Formula, Space group, System, Theory, Remark, Result
Ce3CmO8, "Pm-3m, #221", -, DFT (r2SCAN), -, density ρ 8.27 g cm⁻³; E_hull (compound itself excluded from the hull) 3 meV/atom; cohesion energy 6.74 eV/atom
Li7CuF8, "Fm-3m, #225", -, DFT (r2SCAN), -, magnetization M 0.00 Bohr magnetons per atom
Ag15CuNbP15N32, "I-4, #82", -, r2SCANh, -, density ρ 6.26 g cm⁻³
W3O7(PO4)F, "P1, #1", -, HSE06+D3, -, ΔEf -2.10 eV/atom
Ba3Cu4Si2, "Cmmm, #65", -, DFT (r2SCAN), -, ΔEf -0.15 eV/atom
Bi6MoO9Cl6, "P2_1/m, #11", -, r2SCAN+D4, -, magnetization M 0.00 Bohr magnetons per atom
RaB2O4, "Pbcn, #60", (001) face, r2SCAN+rVV10, -, ionization potential (IP) 5.49 eV
Mg3Be4Te7, P21, -, DFT (r2SCAN), -, magnetization M 0.00 Bohr magnetons per atom
Zr2Si2SbTe, "P2_1/m, #11", -, DFT (r2SCAN), -, K0 102 GPa
Ba3PtAu2Al9, "P4/nmm, #129", -, DFT (r2SCAN), -, density ρ 6.06 g cm⁻³; E_hull (compound itself excluded from the hull) 42 meV/atom; cohesion energy 3.95 eV/atom; density of states at the Fermi level 0.46 per eV per atom
Li2Hg3Cd6SnTe4Se8, "P-4, #81", "Va_Cd⁰, Cd-rich", r2SCAN+rVV10, -, defect formation enthalpy ΔHf 3.51 eV
LaYGe2, "Pmn2_1, #31", -, DFT-PBEsol, -, volume 24.0 Å³ per atom
AuIn3P2Te2, P-4m2, -, r2SCAN+rVV10, -, modulus of rigidity (G) 21 GPa; E-modulus 56 GPa
Mg2HfTe4, "Cmmm, #65", -, hybrid DFT (HSE06), -, calculated band-gap energy 0.66 eV
MnAuS2, R-3m, -, DFT (r2SCAN), -, ΔEf -0.61 eV/atom
Li2H3IO6, "Cm, #8", -, r2SCAN+D4, -, volume 9.1 Å³ per atom
TaW2, "Cmcm, #63", -, DFT (r2SCAN), -, modulus of rigidity (G) 110 GPa; E-modulus 293 GPa
Ti2Al5Ge, "Cmmm, #65", -, r2SCAN with the RPA's correction, -, average E_f of a set of vacancies after RPA correction 1.58 eV
HfTaMoBi, "I4/mmm, #139", -, DFT-PBEsol, -, density ρ 12.80 g cm⁻³; E_hull (compound itself excluded from the hull) 92 meV/atom; density of states at the Fermi level 0.81 per eV per atom
Ti7Sn16TeO48, "Fmmm, #69", -, hybrid DFT (HSE06), -, calculated band-gap energy 1.86 eV
ZnAl2, "P-3m1, #164", -, DFT (r2SCAN), -, volume 15.5 Å³ per atom
ZnBeTeSe, "R3m, #160", -, HSE06+D3, -, calculated smallest direct gap 2.59 eV; calculated SOC-corrected band gap 2.32 eV; density ρ 5.38 g cm⁻³; E_hull (compound itself excluded from the hull) 71 meV/atom
Sc2ZrNi2, "C2/m, #12", -, DFT (r2SCAN), -, modulus of rigidity (G) 29 GPa; E-modulus 79 GPa
Dy5Tc(BO3)6, "P-1, #2", -, DFT (r2SCAN), -, density ρ 6.13 g cm⁻³
Na7Be8MnSiO4(AsO4)7, "I-4, #82", -, DFT (r2SCAN), the magnetic order is undecided, largest site-resolved magnetic moment 4.20 μ_B; magnetization 0.09 T; min(E_non-FM) − EFM 0.0 meV per magnetic atom
hafnium tungstate, "C2/m, #12", -, DFT (r2SCAN), -, ΔEf -2.68 eV/atom
Sc3GeSe2, "Immm, #71", (010) face, DFT (r2SCAN), -, work function Φ 3.32 eV
Li2Ga2TiGeO8, P2221, -, DFT (r2SCAN), -, volume 9.8 Å³ per atom
shandite Co3Sn2S2, -, -, DFT (r2SCAN), -, modulus of rigidity (G) 63 GPa; E-modulus 160 GPa
Cs3RbPtTe, "Pmn2_1, #31", "(100) face, slab: large", the study of adsorption in HSE06 (starting from r2SCAN+rVV10's structures), -, H adsorption energy (HSE06) -0.26 eV
CrZrO5, Pnma, -, hybrid DFT (HSE06), -, calculated smallest direct gap 2.87 eV
SrThSc2IrGeN, P4/nmm, (001) surface, DFT (r2SCAN), -, surface energy σ 0.40 J m⁻²